Simulation summary

DFT (PBEsol) gives trigonal CdMgO3Zn (P3m1, No. 156) (under biaxial strain of -1% in the (11-20) plane) (remark: doubtful) a static dielectric constant of 17.6.
DFT (PBEsol) predicts that rock-salt BaTe has a static dielectric constant of 12.8.
r2SCAN+D4 predicts that tetragonal AlGaMgSe4 (I-4, No. 82) has a static dielectric constant of 8.0.
Experiment gives unstrained O4SiZr (tetragonal, I41/amd) a static permittivity of 12. DFT (PBEsol) predicts that reidite (O4SiZr) (I41/a, No. 88) (under biaxial strain of -2% in the (100) plane) has a static dielectric constant of 15.6.
Measurements on CSi (6H, P63mc) find a static permittivity of 9.7. DFT (PBEsol) predicts that 2H-CSi (P63mc, No. 186) (starting from the wurtzite structure) has a static dielectric constant of 10.6.
As measured, BaZrO3 (Pm-3m) has a static permittivity of 43 (perovskite, 298 K). DFT (PBE) gives cubic BaZrO3 (Pm-3m) a static dielectric constant of 72.4.
DFT (PBEsol) predicts that monoclinic O4SiSn (P21/c, No. 14) (at 4 GPa) has a static dielectric constant of 14.2.
DFT (PBE) gives trigonal MgS2SeZn2 (P3m1, No. 156) (+3% (0001) biaxial strain, out-of-plane dimension fixed) a static dielectric constant of 10.0.